Simulation summary

Task: estimate the PW91 result for Zn2GeSiN4 in Pc.
Answer: calculated electronic band gap 2.38 eV

Task: estimate the revTPSS result for CuAu-ordered GaAlN2 in P-4m2.
Answer: calculated electronic band gap 2.56 eV

Q: What does RPBE give for a (010) slab of GeSiN2O in Cm (4.5 Å thick film)?
A: The calculated electronic band gap is 0.68 eV.

Task: estimate the r2SCAN+rVV10 result for a sheet of Au2SO4 in Fddd (4 layers).
Answer: calculated electronic band gap 1.43 eV

Task: estimate the r2SCAN result for a (0001) slab of Li3Al2 in R-3m (14.1 Å thick film).
Answer: calculated electronic band gap 0.00 eV

Task: estimate the PBEsol result for a (010) slab of PbSn3O8 in Cmmm (6.8 Å thick film).
Answer: calculated electronic band gap 0.67 eV

Task: estimate the GW (G0W0@PBE) result for InAlGa2O6 in R3.
Answer: calculated electronic band gap 4.07 eV

Q: What does PBEsol+D3(BJ) give for Sn2GeSSe5 in Cm?
A: The calculated electronic band gap is 0.34 eV.

Task: estimate the HSE06@PBE result for the (10-10) surface of hexagonal InGaO3 in P63/mmc (5.8 Å film).
Answer: calculated electronic band gap 2.87 eV
In experiments on bulk InGaO3 (β-Ga2O3 type, C2/m), the band gap is 3.3 eV (approximate).

Task: estimate the PBE result for a (100) slab of MoGeSi in Pnma (12.4 Å thick film).
Answer: calculated electronic band gap 0.00 eV

Q: What does r2SCAN give for a (110) slab of ordered Sn0.5Si0.5O2 in C2221 (10.2 Å thick film)?
A: The calculated electronic band gap is 3.21 eV.

Task: estimate the GW (G0W0@PBE) result for wurtzite AlSb.
Answer: calculated electronic band gap 1.61 eV
In the lab, AlSb (F-43m) shows a band gap of 1.63 eV (300 K).